Relaxed structures from a DFT study of a neutral N atom on Si's site in clean Si(001)-2×1, calculated in a cell of four dimers

They can include metastable forms and reference structures, such as a clean host or a free molecule. Learned potentials proposed many of the starting structures, and made any amorphous part.

A slab (H16NSi111), relaxed in r2SCAN+rVV10 with the first 32 atoms held:
128
Lattice="10.8716 0 0 0 10.8716 0 0 0 32.5" pbc="T T F"
H 3.276 0.558 6
H 8.711 0.558 6
H 4.878 2.16 6
H 10.314 2.16 6
H 0.558 3.276 6
H 5.994 3.276 6
H 2.16 4.878 6
H 7.596 4.878 6
H 3.276 5.994 6
H 8.711 5.994 6
H 4.878 7.596 6
H 10.314 7.596 6
H 0.558 8.711 6
H 5.994 8.711 6
H 2.16 10.314 6
H 7.596 10.314 6
Si 4.077 1.359 6.968
Si 9.513 1.359 6.968
Si 1.359 4.077 6.968
Si 6.795 4.077 6.968
Si 4.077 6.795 6.968
Si 9.513 6.795 6.968
Si 1.359 9.513 6.968
Si 6.795 9.513 6.968
Si 0 0 8.327
Si 5.436 0 8.327
Si 2.718 2.718 8.327
Si 8.154 2.718 8.327
Si 0 5.436 8.327
Si 5.436 5.436 8.327
Si 2.718 8.154 8.327
Si 8.154 8.154 8.327
Si 1.357 1.357 9.665
Si 6.787 1.396 9.701
Si 4.076 4.076 9.675
Si 9.475 4.085 9.695
Si 1.396 6.787 9.701
Si 6.796 6.796 9.667
Si 4.085 9.475 9.695
Si 9.515 9.515 9.672
Si 8.15 0.009 11.015
Si 10.864 2.722 11.002
Si 0.009 8.15 11.015
Si 2.722 10.864 11.002
Si 5.427 2.784 11.087
Si 2.784 5.427 11.087
Si 8.086 5.444 11.074
Si 5.444 8.086 11.074
Si 4.07 1.353 12.353
Si 9.487 1.397 12.352
Si 1.353 4.07 12.353
Si 9.509 6.79 12.351
Si 1.397 9.487 12.352
Si 6.79 9.509 12.351
Si 6.622 4.26 12.545
Si 4.26 6.622 12.545
Si 0.007 0.007 13.684
Si 2.778 2.778 13.686
Si 8.104 2.792 13.706
N 5.44 5.44 13.687
Si 10.866 5.43 13.703
Si 2.792 8.104 13.706
Si 8.077 8.077 13.68
Si 5.43 10.866 13.703
Si 4.27 4.27 14.826
Si 6.602 6.602 14.872
Si 6.806 1.363 15.018
Si 1.363 6.806 15.019
Si 9.48 9.48 15.001
Si 1.387 1.387 15.054
Si 9.516 4.072 15.071
Si 4.072 9.516 15.071
Si 5.453 2.797 16.273
Si 8.073 5.417 16.344
Si 2.797 5.453 16.272
Si 5.417 8.073 16.344
Si 10.862 8.161 16.344
Si 8.161 10.863 16.344
Si 2.71 0.009 16.419
Si 0.009 2.71 16.419
Si 9.494 1.322 17.736
Si 4.101 1.438 17.673
Si 6.769 4.045 17.74
Si 1.438 4.101 17.673
Si 4.045 6.769 17.739
Si 9.485 6.824 17.673
Si 1.322 9.494 17.736
Si 6.824 9.485 17.673
Si 5.459 0.022 19.005
Si 0.022 5.459 19.004
Si 8.105 2.656 19.08
Si 2.78 2.78 19.074
Si 5.412 5.412 19.088
Si 2.656 8.105 19.08
Si 8.203 8.203 19.072
Si 10.849 10.849 19.099
Si 1.386 1.386 20.319
Si 9.515 4.061 20.289
Si 6.814 6.815 20.321
Si 4.06 9.515 20.289
Si 6.771 1.315 20.517
Si 4.096 4.095 20.548
Si 1.315 6.771 20.517
Si 9.526 9.527 20.547
Si 2.726 0.004 21.64
Si 0.004 2.727 21.64
Si 8.169 5.434 21.627
Si 5.433 8.169 21.627
Si 5.438 2.701 21.926
Si 2.701 5.438 21.924
Si 10.867 8.146 21.938
Si 8.146 10.867 21.94
Si 6.957 4.068 23.15
Si 4.068 6.955 23.149
Si 3.931 1.35 23.18
Si 9.514 1.514 23.165
Si 1.353 3.931 23.18
Si 9.361 6.783 23.177
Si 6.782 9.361 23.178
Si 1.512 9.514 23.164
Si 0.697 0.697 23.879
Si 10.17 4.732 23.901
Si 6.121 6.12 23.855
Si 4.727 10.164 23.899
Si 2.265 2.264 24.617
Si 8.597 3.162 24.624
Si 7.681 7.681 24.607
Si 3.157 8.592 24.624

A slab (H16NSi111, net moment 0.1 μB), relaxed in r2SCAN+rVV10 with the first 32 atoms held:
128
Lattice="10.8716 0 0 0 10.8716 0 0 0 32.5" pbc="T T F"
H 3.276 0.558 6
H 8.711 0.558 6
H 4.878 2.16 6
H 10.314 2.16 6
H 0.558 3.276 6
H 5.994 3.276 6
H 2.16 4.878 6
H 7.596 4.878 6
H 3.276 5.994 6
H 8.711 5.994 6
H 4.878 7.596 6
H 10.314 7.596 6
H 0.558 8.711 6
H 5.994 8.711 6
H 2.16 10.314 6
H 7.596 10.314 6
Si 4.077 1.359 6.968
Si 9.513 1.359 6.968
Si 1.359 4.077 6.968
Si 6.795 4.077 6.968
Si 4.077 6.795 6.968
Si 9.513 6.795 6.968
Si 1.359 9.513 6.968
Si 6.795 9.513 6.968
Si 0 0 8.327
Si 5.436 0 8.327
Si 2.718 2.718 8.327
Si 8.154 2.718 8.327
Si 0 5.436 8.327
Si 5.436 5.436 8.327
Si 2.718 8.154 8.327
Si 8.154 8.154 8.327
Si 1.357 1.357 9.665
Si 6.787 1.396 9.701
Si 4.076 4.076 9.675
Si 9.475 4.086 9.695
Si 1.396 6.787 9.701
Si 6.796 6.796 9.667
Si 4.086 9.475 9.695
Si 9.515 9.515 9.673
Si 8.15 0.009 11.015
Si 10.865 2.723 11.001
Si 0.009 8.15 11.015
Si 2.723 10.865 11.001
Si 5.428 2.784 11.086
Si 2.784 5.428 11.086
Si 8.085 5.445 11.075
Si 5.445 8.085 11.075
Si 4.071 1.353 12.352
Si 9.487 1.398 12.352
Si 1.353 4.071 12.352
Si 9.509 6.791 12.351
Si 1.398 9.487 12.352
Si 6.791 9.509 12.351
Si 6.621 4.26 12.545
Si 4.26 6.621 12.545
Si 0.014 0.014 13.683
Si 2.784 2.783 13.685
Si 8.099 2.786 13.706
N 5.442 5.442 13.686
Si 10.861 5.425 13.701
Si 2.786 8.099 13.706
Si 8.084 8.084 13.683
Si 5.425 10.86 13.701
Si 4.277 4.277 14.824
Si 6.61 6.61 14.873
Si 6.799 1.356 15.017
Si 1.356 6.799 15.017
Si 9.49 9.49 15.001
Si 1.394 1.394 15.054
Si 9.511 4.067 15.071
Si 4.067 9.51 15.071
Si 5.456 2.799 16.271
Si 8.076 5.42 16.345
Si 2.799 5.456 16.271
Si 5.42 8.076 16.345
Si 10.865 8.163 16.343
Si 8.163 10.865 16.344
Si 2.713 0.012 16.418
Si 0.012 2.713 16.418
Si 9.496 1.326 17.735
Si 4.105 1.441 17.672
Si 6.772 4.047 17.739
Si 1.442 4.104 17.671
Si 4.048 6.772 17.739
Si 9.487 6.826 17.672
Si 1.325 9.497 17.735
Si 6.826 9.488 17.672
Si 5.495 0.057 19.004
Si 0.058 5.495 19.002
Si 8.141 2.691 19.081
Si 2.751 2.751 19.072
Si 5.383 5.382 19.085
Si 2.691 8.142 19.08
Si 8.173 8.174 19.073
Si 10.819 10.82 19.097
Si 1.351 1.35 20.317
Si 9.559 4.102 20.287
Si 6.778 6.778 20.32
Si 4.102 9.559 20.289
Si 6.816 1.357 20.517
Si 4.059 4.057 20.546
Si 1.358 6.816 20.516
Si 9.488 9.49 20.547
Si 2.73 0.01 21.639
Si 0.011 2.732 21.637
Si 8.175 5.438 21.625
Si 5.438 8.174 21.626
Si 5.441 2.701 21.923
Si 2.703 5.44 21.92
Si 10.868 8.151 21.938
Si 8.149 10.87 21.941
Si 6.814 4.214 23.145
Si 4.214 6.81 23.144
Si 4.083 1.206 23.18
Si 9.667 1.372 23.163
Si 1.208 4.084 23.178
Si 9.509 6.642 23.178
Si 6.64 9.509 23.18
Si 1.367 9.667 23.163
Si 2.033 2.034 23.89
Si 8.866 3.426 23.889
Si 7.446 7.445 23.879
Si 3.415 8.856 23.892
Si 0.462 0.464 24.604
Si 10.428 4.996 24.636
Si 5.873 5.872 24.575
Si 4.984 10.417 24.635

A slab (H16NSi111, net moment 1 μB), relaxed in r2SCAN+rVV10 with the first 32 atoms held:
128
Lattice="10.8716 0 0 0 10.8716 0 0 0 32.5" pbc="T T F"
H 3.276 0.558 6
H 8.711 0.558 6
H 4.878 2.16 6
H 10.314 2.16 6
H 0.558 3.276 6
H 5.994 3.276 6
H 2.16 4.878 6
H 7.596 4.878 6
H 3.276 5.994 6
H 8.711 5.994 6
H 4.878 7.596 6
H 10.314 7.596 6
H 0.558 8.711 6
H 5.994 8.711 6
H 2.16 10.314 6
H 7.596 10.314 6
Si 4.077 1.359 6.968
Si 9.513 1.359 6.968
Si 1.359 4.077 6.968
Si 6.795 4.077 6.968
Si 4.077 6.795 6.968
Si 9.513 6.795 6.968
Si 1.359 9.513 6.968
Si 6.795 9.513 6.968
Si 0 0 8.327
Si 5.436 0 8.327
Si 2.718 2.718 8.327
Si 8.154 2.718 8.327
Si 0 5.436 8.327
Si 5.436 5.436 8.327
Si 2.718 8.154 8.327
Si 8.154 8.154 8.327
Si 1.358 1.358 9.671
Si 6.799 1.372 9.683
Si 4.072 4.072 9.666
Si 9.461 4.1 9.71
Si 1.372 6.799 9.683
Si 6.802 6.802 9.666
Si 4.1 9.461 9.71
Si 9.519 9.519 9.684
Si 8.16 0.017 11.032
Si 5.433 2.741 11.033
Si 10.859 2.734 11.002
Si 2.741 5.433 11.033
Si 0.017 8.16 11.032
Si 2.734 10.859 11.002
Si 8.062 5.462 11.106
Si 5.462 8.062 11.106
Si 4.08 1.355 12.35
Si 1.355 4.08 12.35
Si 9.486 1.437 12.374
Si 9.516 6.81 12.378
Si 1.437 9.486 12.374
Si 6.811 9.516 12.378
Si 6.51 4.254 12.493
Si 4.254 6.51 12.493
N 5.16 5.16 13.361
Si 5.469 0.034 13.714
Si 0.073 0.073 13.698
Si 2.769 2.77 13.686
Si 8.093 2.873 13.716
Si 0.034 5.469 13.715
Si 2.873 8.093 13.716
Si 8.214 8.214 13.729
Si 4.277 4.277 14.704
Si 6.849 1.412 15.036
Si 1.412 6.849 15.036
Si 9.59 9.59 15.04
Si 1.427 1.427 15.08
Si 9.548 4.137 15.09
Si 4.138 9.548 15.09
Si 6.945 6.944 15.199
Si 5.513 2.899 16.245
Si 2.899 5.513 16.245
Si 2.792 0.074 16.435
Si 8.236 0.082 16.375
Si 0.073 2.792 16.435
Si 0.082 8.237 16.375
Si 8.253 5.517 16.485
Si 5.517 8.253 16.485
Si 4.188 1.534 17.678
Si 6.839 4.13 17.748
Si 1.534 4.187 17.677
Si 4.13 6.839 17.748
Si 9.569 1.414 17.768
Si 9.642 6.915 17.781
Si 1.414 9.569 17.768
Si 6.915 9.642 17.781
Si 0.059 0.059 19.124
Si 5.545 0.17 19.076
Si 8.177 2.75 19.108
Si 2.865 2.865 19.09
Si 0.17 5.544 19.075
Si 5.494 5.494 19.112
Si 2.751 8.178 19.108
Si 8.302 8.302 19.125
Si 1.472 1.473 20.338
Si 9.606 4.151 20.309
Si 6.902 6.902 20.344
Si 4.151 9.606 20.31
Si 6.859 1.439 20.586
Si 4.182 4.181 20.58
Si 1.439 6.859 20.585
Si 9.62 9.621 20.598
Si 2.811 0.09 21.667
Si 0.091 2.813 21.666
Si 8.263 5.525 21.654
Si 5.525 8.261 21.655
Si 8.238 0.096 21.986
Si 5.526 2.814 21.989
Si 2.813 5.525 21.986
Si 0.095 8.237 21.984
Si 4.014 1.445 23.22
Si 9.605 1.612 23.213
Si 1.445 4.014 23.22
Si 7.055 4.176 23.205
Si 9.453 6.876 23.216
Si 4.176 7.051 23.205
Si 6.876 9.454 23.215
Si 1.609 9.605 23.213
Si 0.791 0.792 23.943
Si 6.237 6.236 23.936
Si 10.259 4.819 23.961
Si 4.815 10.256 23.955
Si 2.358 2.358 24.667
Si 8.686 3.251 24.679
Si 7.799 7.799 24.656
Si 3.25 8.684 24.675

A slab (H16NSi111), relaxed in r2SCAN+rVV10 with the first 32 atoms held:
128
Lattice="10.8716 0 0 0 10.8716 0 0 0 32.5" pbc="T T F"
H 3.276 0.558 6
H 8.711 0.558 6
H 4.878 2.16 6
H 10.314 2.16 6
H 0.558 3.276 6
H 5.994 3.276 6
H 2.16 4.878 6
H 7.596 4.878 6
H 3.276 5.994 6
H 8.711 5.994 6
H 4.878 7.596 6
H 10.314 7.596 6
H 0.558 8.711 6
H 5.994 8.711 6
H 2.16 10.314 6
H 7.596 10.314 6
Si 4.077 1.359 6.968
Si 9.513 1.359 6.968
Si 1.359 4.077 6.968
Si 6.795 4.077 6.968
Si 4.077 6.795 6.968
Si 9.513 6.795 6.968
Si 1.359 9.513 6.968
Si 6.795 9.513 6.968
Si 0 0 8.327
Si 5.436 0 8.327
Si 2.718 2.718 8.327
Si 8.154 2.718 8.327
Si 0 5.436 8.327
Si 5.436 5.436 8.327
Si 2.718 8.154 8.327
Si 8.154 8.154 8.327
Si 1.359 1.359 9.681
Si 6.795 1.36 9.687
Si 4.078 4.077 9.687
Si 9.511 4.076 9.68
Si 1.359 6.795 9.687
Si 6.795 6.793 9.68
Si 4.076 9.513 9.681
Si 9.513 9.513 9.686
Si 2.718 0 11.037
Si 8.155 0 11.046
Si -0.001 2.717 11.034
Si 5.438 2.721 11.049
Si 2.718 5.437 11.046
Si 8.151 5.433 11.037
Si 0.001 8.155 11.048
Si 5.435 8.153 11.034
Si 4.075 1.357 12.398
Si 9.519 1.363 12.399
Si 1.352 4.072 12.396
Si 6.799 4.081 12.411
Si 4.081 6.8 12.399
Si 9.506 6.789 12.395
Si 1.364 9.518 12.403
Si 6.791 9.506 12.395
Si 0.006 0.008 13.762
Si 2.709 2.712 13.753
Si 8.167 2.72 13.765
Si 5.436 5.446 13.766
Si 10.862 5.43 13.753
Si 8.144 8.142 13.753
Si 2.728 8.163 13.76
Si 5.434 10.866 13.752
Si 6.801 1.348 15.099
Si 1.364 1.362 15.137
Si 4.064 4.078 15.098
Si 9.52 4.077 15.14
Si 1.356 6.795 15.09
Si 6.791 6.801 15.142
Si 4.083 9.521 15.134
Si 9.509 9.505 15.091
Si 5.43 2.711 16.43
Si 0 8.153 16.44
Si 2.724 0.004 16.504
Si 0.018 2.726 16.51
Si 2.701 5.439 16.451
Si 8.147 5.43 16.499
Si 5.439 8.174 16.511
Si 8.157 10.853 16.454
Si 9.512 1.326 17.813
Si 4.105 1.385 17.837
Si 6.758 4.043 17.816
Si 4.04 6.794 17.813
Si 9.533 6.81 17.819
Si 1.342 9.492 17.824
Si 1.385 4.104 17.87
Si 6.817 9.539 17.872
Si 8.117 2.654 19.145
Si 5.385 5.418 19.147
Si 5.455 0.051 19.226
Si 2.786 2.757 19.217
Si 10.866 5.467 19.21
Si 2.68 8.129 19.193
Si 8.2 8.157 19.201
Si 0.004 10.857 19.187
Si 9.459 4.038 20.439
Si 6.785 6.752 20.443
Si 1.395 1.373 20.477
Si 4.07 9.512 20.475
Si 1.346 6.791 20.632
Si 9.534 9.522 20.603
Si 6.815 1.382 20.665
Si 4.103 4.128 20.662
Si 2.802 0.065 21.833
Si 10.837 2.695 21.764
Si 7.995 5.263 21.792
Si 5.411 8.107 21.76
Si 5.663 2.963 22.047
Si 0 8.172 21.997
Si 8.177 10.838 22.008
Si 2.674 5.443 22.051
N 6.89 4.189 22.832
Si 9.375 6.728 23.186
Si 6.79 9.35 23.232
Si 4.077 1.522 23.341
Si 9.39 1.551 23.268
Si 1.284 3.945 23.286
Si 4.252 6.719 23.263
Si 1.444 9.587 23.296
Si 0.61 0.802 23.991
Si 10.043 4.693 23.959
Si 4.847 10.302 24.025
Si 8.032 3.383 24.277
Si 6.053 5.344 24.281
Si 7.452 7.342 24.314
Si 3.321 8.616 24.377
Si 2.255 2.314 24.697

A slab (H16NSi111), relaxed in r2SCAN+rVV10 with the first 32 atoms held:
128
Lattice="10.8716 0 0 0 10.8716 0 0 0 32.5" pbc="T T F"
H 3.276 0.558 6
H 8.711 0.558 6
H 4.878 2.16 6
H 10.314 2.16 6
H 0.558 3.276 6
H 5.994 3.276 6
H 2.16 4.878 6
H 7.596 4.878 6
H 3.276 5.994 6
H 8.711 5.994 6
H 4.878 7.596 6
H 10.314 7.596 6
H 0.558 8.711 6
H 5.994 8.711 6
H 2.16 10.314 6
H 7.596 10.314 6
Si 4.077 1.359 6.968
Si 9.513 1.359 6.968
Si 1.359 4.077 6.968
Si 6.795 4.077 6.968
Si 4.077 6.795 6.968
Si 9.513 6.795 6.968
Si 1.359 9.513 6.968
Si 6.795 9.513 6.968
Si 0 0 8.327
Si 5.436 0 8.327
Si 2.718 2.718 8.327
Si 8.154 2.718 8.327
Si 0 5.436 8.327
Si 5.436 5.436 8.327
Si 2.718 8.154 8.327
Si 8.154 8.154 8.327
Si 1.36 1.358 9.68
Si 6.795 1.36 9.688
Si 4.078 4.078 9.687
Si 9.511 4.076 9.68
Si 1.359 6.796 9.687
Si 6.795 6.794 9.681
Si 4.076 9.513 9.68
Si 9.513 9.513 9.687
Si 2.718 0 11.037
Si 8.155 0 11.046
Si -0.001 2.717 11.034
Si 5.439 2.721 11.049
Si 2.717 5.437 11.046
Si 8.151 5.432 11.037
Si 0.001 8.155 11.048
Si 5.435 8.153 11.034
Si 4.075 1.356 12.397
Si 9.519 1.363 12.4
Si 1.353 4.072 12.395
Si 6.799 4.083 12.411
Si 4.08 6.8 12.399
Si 9.507 6.787 12.395
Si 1.364 9.519 12.404
Si 6.79 9.506 12.395
Si 0.004 0.007 13.763
Si 2.708 2.711 13.751
Si 8.168 2.722 13.764
Si 5.434 5.446 13.767
Si 10.866 5.43 13.753
Si 8.141 8.139 13.751
Si 2.73 8.164 13.761
Si 5.435 10.868 13.754
Si 1.363 1.362 15.137
Si 6.803 1.351 15.099
Si 4.064 4.074 15.098
Si 9.521 4.08 15.14
Si 1.36 6.794 15.09
Si 6.787 6.802 15.144
Si 4.084 9.523 15.136
Si 9.505 9.5 15.087
Si 5.43 2.711 16.433
Si 10.867 8.148 16.435
Si 2.723 0.004 16.504
Si 0.018 2.726 16.51
Si 2.708 5.44 16.452
Si 8.144 5.43 16.497
Si 5.442 8.179 16.518
Si 8.157 10.85 16.45
Si 9.515 1.317 17.807
Si 4.106 1.383 17.839
Si 6.761 4.043 17.82
Si 4.05 6.792 17.818
Si 9.521 6.814 17.818
Si 1.335 9.488 17.815
Si 1.384 4.108 17.866
Si 6.819 9.549 17.882
Si 8.106 2.629 19.137
Si 5.452 0.056 19.243
Si 2.792 2.766 19.209
Si 5.406 5.427 19.16
Si 10.85 5.464 19.198
Si 2.664 8.119 19.179
Si 8.213 8.179 19.211
Si 0.004 10.852 19.185
Si 9.475 3.988 20.411
Si 1.418 1.358 20.455
Si 6.81 6.766 20.461
Si 4.044 9.505 20.459
Si 1.312 6.798 20.616
Si 9.543 9.538 20.629
Si 6.816 1.391 20.695
Si 4.112 4.136 20.654
Si 10.862 2.67 21.744
Si 2.799 0.061 21.826
Si 8.106 5.285 21.766
Si 5.409 8.115 21.755
Si 2.644 5.434 21.999
Si 0.022 8.194 22.024
Si 8.159 10.828 22.044
Si 5.651 2.987 22.07
N 6.854 4.311 22.852
Si 9.375 6.764 23.2
Si 4.082 1.494 23.347
Si 9.423 1.546 23.263
Si 1.306 3.919 23.257
Si 4.026 6.864 23.257
Si 6.781 9.299 23.269
Si 1.519 9.571 23.328
Si 6.153 5.93 23.496
Si 10.093 4.724 23.909
Si 0.66 0.784 23.988
Si 4.773 10.217 23.985
Si 8.145 3.377 24.333
Si 7.586 7.44 24.597
Si 2.278 2.317 24.719
Si 3.229 8.613 24.749

A slab (H16NSi111), relaxed in r2SCAN+rVV10 with the first 32 atoms held:
128
Lattice="10.8716 0 0 0 10.8716 0 0 0 32.5" pbc="T T F"
H 3.276 0.558 6
H 8.711 0.558 6
H 4.878 2.16 6
H 10.314 2.16 6
H 0.558 3.276 6
H 5.994 3.276 6
H 2.16 4.878 6
H 7.596 4.878 6
H 3.276 5.994 6
H 8.711 5.994 6
H 4.878 7.596 6
H 10.314 7.596 6
H 0.558 8.711 6
H 5.994 8.711 6
H 2.16 10.314 6
H 7.596 10.314 6
Si 4.077 1.359 6.968
Si 9.513 1.359 6.968
Si 1.359 4.077 6.968
Si 6.795 4.077 6.968
Si 4.077 6.795 6.968
Si 9.513 6.795 6.968
Si 1.359 9.513 6.968
Si 6.795 9.513 6.968
Si 0 0 8.327
Si 5.436 0 8.327
Si 2.718 2.718 8.327
Si 8.154 2.718 8.327
Si 0 5.436 8.327
Si 5.436 5.436 8.327
Si 2.718 8.154 8.327
Si 8.154 8.154 8.327
Si 1.359 1.36 9.682
Si 6.794 1.359 9.685
Si 4.077 4.077 9.685
Si 9.51 4.08 9.683
Si 1.359 6.795 9.685
Si 6.798 6.792 9.683
Si 4.077 9.512 9.682
Si 9.513 9.513 9.685
Si 2.718 0 11.039
Si 8.154 0 11.043
Si 5.435 2.717 11.044
Si 10.87 2.721 11.035
Si 2.718 5.436 11.043
Si 8.154 5.436 11.049
Si 0.001 8.155 11.044
Si 5.438 8.151 11.034
Si 4.075 1.356 12.401
Si 9.515 1.364 12.395
Si 1.353 4.077 12.396
Si 6.793 4.073 12.406
Si 4.083 6.795 12.395
Si 9.515 6.799 12.406
Si 1.361 9.516 12.401
Si 6.793 9.508 12.395
Si 0.001 0.009 13.755
Si 2.705 2.713 13.752
Si 8.157 2.714 13.762
Si 0.005 5.439 13.762
Si 5.432 5.434 13.761
Si 2.732 8.16 13.752
Si 8.151 8.159 13.762
Si 5.436 10.864 13.755
Si 6.8 1.34 15.111
Si 1.355 1.359 15.128
Si 4.057 4.071 15.106
Si 9.511 4.083 15.119
Si 1.38 6.802 15.106
Si 6.797 6.79 15.119
Si 4.082 9.514 15.127
Si 9.508 9.533 15.111
Si 5.42 2.697 16.434
Si 0.018 8.176 16.435
Si 2.719 0.001 16.489
Si 8.154 0.001 16.504
Si 10.864 2.726 16.482
Si 2.719 5.437 16.482
Si 8.154 5.437 16.486
Si 5.445 8.147 16.482
Si 4.09 1.361 17.835
Si 6.759 4.047 17.792
Si 1.34 4.092 17.842
Si 4.097 6.781 17.842
Si 9.55 6.827 17.792
Si 1.347 9.512 17.835
Si 9.499 1.393 17.86
Si 6.81 9.481 17.86
Si 10.87 0.027 19.189
Si 8.088 2.742 19.211
Si 2.739 2.757 19.169
Si 5.462 5.399 19.198
Si 10.848 5.475 19.197
Si 2.699 8.117 19.169
Si 8.222 8.132 19.212
Si 5.44 10.847 19.189
Si 1.349 1.441 20.489
Si 9.315 4.276 20.532
Si 6.995 6.598 20.533
Si 4.089 9.433 20.489
Si 6.776 1.324 20.584
Si 4.075 4.09 20.586
Si 1.363 6.784 20.586
Si 9.534 9.55 20.585
N 8.155 5.437 21.492
Si 2.719 0.001 21.797
Si 10.751 2.839 21.783
Si 5.559 8.036 21.783
Si 5.485 2.763 21.92
Si 10.826 8.111 21.921
Si 8.155 0.001 21.985
Si 2.719 5.437 21.999
Si 7.129 4.32 22.801
Si 9.181 6.554 22.801
Si 9.478 1.498 23.246
Si 6.833 9.375 23.247
Si 4.007 1.394 23.284
Si 1.394 3.951 23.309
Si 4.044 6.924 23.309
Si 1.433 9.48 23.285
Si 10.152 4.677 23.8
Si 6.158 6.196 23.799
Si 0.657 0.689 23.949
Si 4.782 10.184 23.95
Si 8.434 3.272 24.475
Si 7.875 7.6 24.475
Si 2.26 2.237 24.689
Si 3.178 8.635 24.693

A slab (H16NSi111), relaxed in r2SCAN+rVV10 with the first 32 atoms held:
128
Lattice="10.8716 0 0 0 10.8716 0 0 0 32.5" pbc="T T F"
H 3.276 0.558 6
H 8.711 0.558 6
H 4.878 2.16 6
H 10.314 2.16 6
H 0.558 3.276 6
H 5.994 3.276 6
H 2.16 4.878 6
H 7.596 4.878 6
H 3.276 5.994 6
H 8.711 5.994 6
H 4.878 7.596 6
H 10.314 7.596 6
H 0.558 8.711 6
H 5.994 8.711 6
H 2.16 10.314 6
H 7.596 10.314 6
Si 4.077 1.359 6.968
Si 9.513 1.359 6.968
Si 1.359 4.077 6.968
Si 6.795 4.077 6.968
Si 4.077 6.795 6.968
Si 9.513 6.795 6.968
Si 1.359 9.513 6.968
Si 6.795 9.513 6.968
Si 0 0 8.327
Si 5.436 0 8.327
Si 2.718 2.718 8.327
Si 8.154 2.718 8.327
Si 0 5.436 8.327
Si 5.436 5.436 8.327
Si 2.718 8.154 8.327
Si 8.154 8.154 8.327
Si 1.359 1.359 9.683
Si 6.794 1.359 9.684
Si 4.078 4.078 9.684
Si 9.513 4.076 9.68
Si 1.359 6.794 9.684
Si 6.795 6.795 9.691
Si 4.076 9.513 9.681
Si 9.512 9.512 9.684
Si 2.719 0 11.039
Si 0 2.72 11.039
Si 5.437 2.719 11.041
Si 2.719 5.437 11.041
Si 8.16 5.43 11.045
Si 5.43 8.16 11.045
Si 10.87 8.152 11.041
Si 8.152 10.87 11.041
Si 4.077 1.36 12.396
Si 9.514 1.358 12.394
Si 1.359 4.077 12.396
Si 6.801 4.069 12.403
Si 4.069 6.801 12.403
Si 9.519 6.788 12.404
Si 1.358 9.514 12.394
Si 6.788 9.519 12.404
Si 0 0 13.75
Si 5.442 5.442 13.744
Si 8.144 8.144 13.747
Si 5.435 0.016 13.769
Si 2.713 2.714 13.751
Si 8.16 2.704 13.766
Si 0.016 5.435 13.769
Si 2.704 8.16 13.766
Si 1.356 1.356 15.114
Si 6.8 1.361 15.147
Si 4.081 4.082 15.086
Si 9.524 4.069 15.113
Si 1.361 6.801 15.147
Si 6.792 6.792 15.121
Si 4.069 9.524 15.113
Si 9.504 9.504 15.087
Si 2.712 0.003 16.479
Si 0.003 2.713 16.479
Si 5.439 2.767 16.472
Si 2.767 5.439 16.472
Si 8.161 5.424 16.467
Si 5.425 8.161 16.467
Si 10.822 8.157 16.479
Si 8.157 10.822 16.479
Si 9.495 1.332 17.807
Si 4.099 1.386 17.796
Si 1.387 4.099 17.796
Si 1.332 9.495 17.808
Si 6.801 4.12 17.869
Si 4.12 6.801 17.869
Si 9.466 6.786 17.865
Si 6.786 9.466 17.865
Si 2.797 2.798 19.132
Si 10.831 10.831 19.15
Si 5.445 0.022 19.151
Si 8.116 2.67 19.16
Si 0.023 5.445 19.15
Si 2.67 8.116 19.16
Si 5.614 5.614 19.303
Si 7.989 7.988 19.305
N 6.794 6.793 20.331
Si 1.39 1.392 20.394
Si 9.436 4.125 20.406
Si 4.124 9.437 20.407
Si 6.776 1.336 20.598
Si 4.158 4.158 20.58
Si 1.336 6.776 20.598
Si 9.463 9.463 20.577
Si 7.949 5.655 21.481
Si 5.653 7.951 21.485
Si 10.853 2.749 21.708
Si 2.747 10.855 21.708
Si 5.398 2.708 21.96
Si 2.708 5.398 21.961
Si 10.847 8.159 21.964
Si 8.159 10.847 21.965
Si 6.871 4.173 23.073
Si 9.24 6.849 23.091
Si 4.172 6.87 23.075
Si 6.85 9.241 23.094
Si 3.932 1.355 23.243
Si 9.523 1.469 23.197
Si 1.355 3.932 23.244
Si 1.468 9.524 23.197
Si 10.131 4.796 23.729
Si 4.798 10.132 23.729
Si 0.704 0.705 23.947
Si 6.181 6.18 23.948
Si 8.567 3.262 24.422
Si 3.262 8.569 24.419
Si 2.266 2.266 24.715
Si 7.756 7.755 24.739
